Formula, Space group, Case, Theory, Result
Ga₂In₂Sc₈ON₁₁, Cm, -, HSE06, calculated occupied-unoccupied gap 0.000 eV
wurtzite ZnO, -, "substitutional cobalt on the zinc site (CoZn), 1/24 substitution", HSE06, calculated occupied-unoccupied gap 2.019 eV; M_tot per cell 3 μ_B; maximum spin magnetic moment on a single atom 2.590 μ_B
fergusonite NbLuO₄, -, "substitutional arsenic on the oxygen site (AsO) (4-fold site), 1/16 substitution", SCAN+rVV10, calculated occupied-unoccupied gap 0.948 eV
Ga₇NP₃As₃, Cm, -, r2SCAN, calculated occupied-unoccupied gap 0.000 eV
Ga₃In₃As₂Sb₄, P3m1, -, LDA, calculated occupied-unoccupied gap 0.000 eV
Sn₅CdTe₆, C2/m, "neutral cadmium interstitial (Cdᵢ), 36-atom supercell", HSE06, calculated occupied-unoccupied gap 0.000 eV
TaZrN₃, Pnma, "substitutional hafnium on the tantalum site (HfTa), 1/8 substitution", PBEsol, calculated occupied-unoccupied gap 0.000 eV
HgGa2Po4, I-4, -, LDA, calculated occupied-unoccupied gap 0.000 eV